{"formula": "hexagonal As3NaNiO9", "sg": "P-6c2, #188", "xc": "PBE+U", "net magnetic moment μ [μ_B/atom]": 0.00}